o-HfO₂:Zr (Pca2₁, 50% of cations) with the dopants filling successive neighbouring cation planes stacked along [100], mechanically free Hf₁₆Zr₁₆O₆₄ cell, single-domain switching, spacer layers turning polar and polar layers nonpolar; r2SCAN meta-GGA (remark: not checked against measurements; another path to the same state is lower); switching barrier 70.8 meV per formula unit
ZrO₂ (polar orthorhombic Pca2₁) doped with Ca on 3.12% of the cation sublattice and charge-balanced by vacancies on 1.56% of O sites, biaxially strained (+3%) (111) film, single Zr₃₁CaO₆₃ SQS, coherent polarization reversal, O-crossing path through Pbcm (cation planes traversed); r2SCAN+rVV10 (remark: not checked against measurements); switching barrier 149.8 meV per formula unit; energy of the reversed state relative to the start, with the dopants left in place -3.6 meV per formula unit; spontaneous polarization (half the charge switched along c) 79.4 μC/cm²; spontaneous polarization (normal to the film) 44.5 μC/cm²
wurtzite AlN with Sc on 33.3% of the cation sites, (0001) film at +3% biaxial strain, one quasi-random Al32Sc16N48 cell, uniform polarization reversal through the layered hexagonal structure; r2SCAN meta-GGA (remark: not checked against measurements); switching barrier 76.2 meV per formula unit; energy of the reversed state relative to the start, with the dopants left in place 1.2 meV per formula unit
polar orthorhombic (Pca21) HfO2 with Sr on 3.12% of the cation sites and compensating vacancies on 1.56% of the O sites, stress-free, one quasi-random Hf31SrO63 cell, uniform polarization reversal with oxygen crossing the cation planes, through Pbcm; r2SCAN meta-GGA (remark: not checked against measurements); switching barrier 173.5 meV per formula unit; energy of the reversed state relative to the start, with the dopants left in place -0.1 meV per formula unit; spontaneous polarization (half the charge switched along c) 67.1 μC/cm²
polar orthorhombic (Pca21) Hf₀.₅Zr₀.₅O₂ with Ga on 6.25% of the cation sites and F on 3.12% of the anion sites, σ = 0, Hf₁₅Zr₁₅Ga₂O₆₂F₂ SQS (one configuration), homogeneous P reversal through P4_2/nmc; HSE06 on r2SCAN+rVV10 geometries (remark: not checked against measurements; the tetragonal structure is distorted); switching barrier 48.2 meV per formula unit
wurtzite Al₀.₆₇Sc₀.₃₃N alloyed with Mg at 4.17% of the metal sites and O at 4.17% of the non-metal sites, unstressed, one Al₃₀Sc₁₆Mg₂N₄₆O₂ SQS, uniform polarity inversion across the flat-layer hexagonal state; DFT (PBEsol) (remark: not checked against measurements); switching barrier 43.6 meV per formula unit; energy of the reversed state relative to the start, with the dopants left in place 5.8 meV per formula unit
Pca2₁ HfO₂ with 6.25% Ce on the cation sites, Hf₃₀Ce₂O₆₄ SQS (one configuration), (111) film strained biaxially by +1%, collective polarization reversal with role reversal of polar and spacer layers; r2SCAN meta-GGA (remark: not checked against measurements; another path to the same state is lower); switching barrier 50.1 meV per formula unit
HfO₂ (polar orthorhombic Pca2₁) doped with Ba on 3.12% of the cation sublattice and charge-balanced by vacancies on 1.56% of O sites, Hf₃₁BaO₆₃ SQS (one configuration), (111) film strained biaxially by +3%, collective polarization reversal with role reversal of polar and spacer layers; r2SCAN meta-GGA (remark: not checked against measurements); switching barrier 29.6 meV per formula unit; energy of the reversed state relative to the start, with the dopants left in place 12.7 meV per formula unit; spontaneous polarization (half the charge switched along c) 36.2 μC/cm²
HfO₂ (polar orthorhombic Pca2₁) doped with Mg on 3.12% of the cation sublattice and charge-balanced by vacancies on 1.56% of O sites, (111) epitaxial film, -3% biaxial strain, alloy modeled by one Hf₃₁MgO₆₃ SQS, polarization reversal of 32 formula units along the lowest path found without constraints; HSE06 on r2SCAN+rVV10 geometries (remark: not checked against measurements; the path passes a structure below both polar states); switching barrier 25.5 meV per formula unit
(Zn, Si)-codoped w-Al₀.₇₅Sc₀.₂₅N with Zn on 8.33% and Si on 8.33% of cation sites, unstressed, one Al₂₈Sc₁₂Si₄Zn₄N₄₈ SQS, uniform polarity inversion across the flat-layer hexagonal state; DFT-LDA (remark: not checked against measurements); switching barrier 112.0 meV per formula unit; energy of the reversed state relative to the start, with the dopants left in place 8.0 meV per formula unit; spontaneous polarization (half the charge switched along c) 117.7 μC/cm²
Ga,Sc-codoped polar orthorhombic (Pca2_1) ZrO₂ with Ga on 6.25% and Sc on 6.25% of the cation sites and compensating vacancies on 3.12% of the O sites, zero stress, single Zr₂₈Ga₂Sc₂O₆₂ SQS, lowest-energy unconstrained switching path found, 32 f.u. reversed; DFT (PBEsol) (remark: not checked against measurements; the polar phase is strongly distorted); switching barrier 41.6 meV per formula unit
wz-Al₀.₈₃Sc₀.₁₇N with a cation-site Y concentration of 16.7%, zero stress, single Al₃₂Sc₈Y₈N₄₈ SQS, lowest-energy unconstrained switching path found, 48 f.u. reversed; r2SCAN meta-GGA (remark: not checked against measurements); switching barrier 42.3 meV per formula unit
Hf₀.₅Zr₀.₅O₂ (polar orthorhombic Pca2₁) doped with Dy on 6.25% of the cation sublattice and charge-balanced by vacancies on 1.56% of O sites, σ = 0, Hf₁₅Zr₁₅Dy₂O₆₃ SQS (one configuration), homogeneous P reversal through Pbcm, O anions traversing the metal planes; r2SCAN meta-GGA (remark: not checked against measurements); switching barrier 156.5 meV per formula unit; energy of the reversed state relative to the start, with the dopants left in place 3.8 meV per formula unit; spontaneous polarization (half the charge switched along c) 67.5 μC/cm²
HfO₂ (polar orthorhombic Pca2₁) doped with Ca on 3.12% of the cation sublattice and charge-balanced by vacancies on 1.56% of O sites, biaxially strained (+3%) (111) film, single Hf₃₁CaO₆₃ SQS, coherent polarization reversal, O-crossing path through Pbcm (cation planes traversed); DFT-LDA (remark: not checked against measurements); switching barrier 172.3 meV per formula unit; energy of the reversed state relative to the start, with the dopants left in place -2.0 meV per formula unit; spontaneous polarization (half the charge switched along c) 72.6 μC/cm²
(Mg, Nb)-codoped w-GaN with Mg on 8.33% and Nb on 4.17% of cation sites, zero stress, single Ga₄₂Mg₄Nb₂N₄₈ SQS, lowest-energy unconstrained switching path found, 48 f.u. reversed; DFT (PBEsol) (remark: not checked against measurements); switching barrier 104.2 meV per formula unit
polar orthorhombic (Pca21) ZrO2 with Sc on 6.25% of the cation sites and compensating vacancies on 1.56% of the O sites, (001) film at -2% biaxial strain, one quasi-random Zr30Sc2O63 cell, uniform polarization reversal through the tetragonal structure; r2SCAN+rVV10 (remark: not checked against measurements); switching barrier 31.2 meV per formula unit; energy of the reversed state relative to the start, with the dopants left in place 4.9 meV per formula unit; spontaneous polarization (half the charge switched along c) 55.7 μC/cm²
Hf₀.₅Zr₀.₅O₂ (polar orthorhombic Pca2₁) doped with La on 6.25% of the cation sublattice and charge-balanced by vacancies on 1.56% of O sites, Hf₁₅Zr₁₅La₂O₆₃ SQS (one configuration), (111) film strained biaxially by +1%, collective polarization reversal with role reversal of polar and spacer layers; DFT-LDA (remark: not checked against measurements); switching barrier 37.5 meV per formula unit; energy of the reversed state relative to the start, with the dopants left in place 23.6 meV per formula unit; spontaneous polarization (half the charge switched along c) 40.5 μC/cm²
wz-Ga₀.₇₅Sc₀.₂₅N with a cation-site Gd concentration of 12.5%, zero stress, single Ga₃₀Sc₁₂Gd₆N₄₈ SQS, lowest-energy unconstrained switching path found, 48 f.u. reversed; r2SCAN+rVV10 (remark: not checked against measurements); switching barrier 69.0 meV per formula unit
Hf₀.₅Zr₀.₅O₂ (polar orthorhombic, Pca2_1) with Al on 6.25% of cation sites and O-site vacancies of which 1.56% of O sites are compensating and 3.12% uncompensated, σ = 0, Hf₁₅Zr₁₅Al₂O₆₁ SQS (one configuration), homogeneous P reversal through P4_2/nmc; DFT-LDA (remark: not checked against measurements); switching barrier 68.8 meV per formula unit; energy of the reversed state relative to the start, with the dopants left in place 59.0 meV per formula unit; spontaneous polarization (half the charge switched along c) 54.2 μC/cm²
wurtzite Al0.75Sc0.25N with B on 12.5% of the cation sites, stress-free, one quasi-random Al30Sc12B6N48 cell, uniform polarization reversal through the layered hexagonal structure; DFT-LDA (remark: not checked against measurements); switching barrier 148.5 meV per formula unit; energy of the reversed state relative to the start, with the dopants left in place 11.6 meV per formula unit
Y,Sc-codoped polar orthorhombic (Pca2_1) ZrO₂ with Y on 6.25% and Sc on 6.25% of the cation sites and compensating vacancies on 3.12% of the O sites, σ = 0, one Zr₂₈Y₂Sc₂O₆₂ SQS supercell, coherent polarization reversal with polar/spacer layer exchange; DFT (PBEsol) (remark: not checked against measurements; a more distorted form of the stress-free polar phase is lower); switching barrier 20.9 meV per formula unit; energy of the reversed state relative to the start, with the dopants left in place 17.9 meV per formula unit; spontaneous polarization (half the charge switched along c) 42.3 μC/cm²
Hf₀.₅Zr₀.₅O₂ (polar orthorhombic Pca2₁) doped with Ba on 3.12% of the cation sublattice and charge-balanced by vacancies on 1.56% of O sites, zero stress, single Zr₁₆Hf₁₅BaO₆₃ SQS, lowest-energy unconstrained switching path found, 32 f.u. reversed; DFT (PBEsol) (remark: not checked against measurements); switching barrier 51.1 meV per formula unit
HfO₂ (polar orthorhombic Pca2₁) doped with Ca on 3.12% of the cation sublattice and charge-balanced by vacancies on 1.56% of O sites, σ = 0, Hf₃₁CaO₆₃ SQS (one configuration), homogeneous P reversal through Pbcm, O anions traversing the metal planes; DFT-LDA (remark: not checked against measurements); switching barrier 164.6 meV per formula unit; energy of the reversed state relative to the start, with the dopants left in place -0.1 meV per formula unit; spontaneous polarization (half the charge switched along c) 66.1 μC/cm²
polar orthorhombic (Pca21) ZrO₂ with Nb on 3.12% of the cation sites and N on 1.56% of the anion sites, σ = 0, Zr₃₁NbO₆₃N SQS (one configuration), homogeneous P reversal through Pbcm, O anions traversing the metal planes; HSE06 on r2SCAN+rVV10 geometries (remark: not checked against measurements); switching barrier 160.2 meV per formula unit
wurtzite Al0.75Sc0.25N with B on 8.33% of the cation sites, (0001) film at 0% biaxial strain, one quasi-random Al32Sc12B4N48 cell, uniform polarization reversal through the layered hexagonal structure; r2SCAN+rVV10 (remark: not checked against measurements); switching barrier 206.0 meV per formula unit; energy of the reversed state relative to the start, with the dopants left in place 10.4 meV per formula unit
wurtzite ZnO with Cd on 8.33% of the cation sites, stress-free, one quasi-random Zn44Cd4O48 cell, uniform polarization reversal through the layered hexagonal structure; HSE06 on r2SCAN+rVV10 geometries (remark: not checked against measurements); switching barrier 128.4 meV per formula unit
polar orthorhombic (Pca21) ZrO2 with Ga on 3.12% of the cation sites, Sc on 3.12% of the cation sites and compensating vacancies on 1.56% of the O sites, stress-free, one quasi-random Zr30GaScO63 cell, lowest unconstrained path found for polarization reversal in 32 formula units; r2SCAN meta-GGA (remark: not checked against measurements); switching barrier 28.6 meV per formula unit
polar orthorhombic (Pca21) HfO₂ with La on 12.5% of the cation sites and F on 6.25% of the anion sites, σ = 0, Hf₂₈La₄O₆₀F₄ SQS (one configuration), homogeneous P reversal through P4_2/nmc; HSE06 on r2SCAN+rVV10 geometries (remark: not checked against measurements; the tetragonal structure is distorted); switching barrier 63.8 meV per formula unit
Pca2₁ Hf₀.₅Zr₀.₅O₂ with 6.25% Ce on the cation sites, biaxially strained (-2%) (111) film, single Hf₁₅Zr₁₅Ce₂O₆₄ SQS, coherent polarization reversal, O-crossing path through Pbcm (cation planes traversed); HSE06 on r2SCAN+rVV10 geometries (remark: not checked against measurements); switching barrier 160.1 meV per formula unit
wurtzite AlN with Gd on 8.33% of the cation sites, (0001) film at +2% biaxial strain, one quasi-random Al44Gd4N48 cell, uniform polarization reversal through the layered hexagonal structure; DFT (PBEsol) (remark: not checked against measurements); switching barrier 249.6 meV per formula unit; energy of the reversed state relative to the start, with the dopants left in place 0.5 meV per formula unit
Pca2₁ ZrO₂ with 3.12% Si on the cation sites, σ = 0, Zr₃₁SiO₆₄ SQS (one configuration), homogeneous P reversal through Pbcm, O anions traversing the metal planes; HSE06 on r2SCAN+rVV10 geometries (remark: not checked against measurements); switching barrier 175.0 meV per formula unit
wz-AlN with a cation-site In concentration of 33.3%, film orientation (0001), biaxial strain -1%, one Al₃₂In₁₆N₄₈ SQS, switching path: uniform, via layered hexagonal; r2SCAN+rVV10 (remark: not checked against measurements); switching barrier 590.6 meV per formula unit; energy of the reversed state relative to the start, with the dopants left in place -0.2 meV per formula unit; spontaneous polarization (half the charge switched along c) 130.3 μC/cm²